First-principles data

| Crystal | Symmetry | Case | Functional | Result |
|---|---|---|---|---|
| CrSSe | - | sheet, on the lattice of VSSe | GGA-PBEsol | D(E) averaged from about 0.2 eV below to about 0.2 eV above EF 0.959 states/eV per atom; spin polarization P close to the Fermi level 77.22 %; maximum local spin moment 2.077 μ_B |
| ordered In0.5Al0.5Sb | Pmc2_1 | - | LDA | cell volume per atom 31.2 Å³ per atom |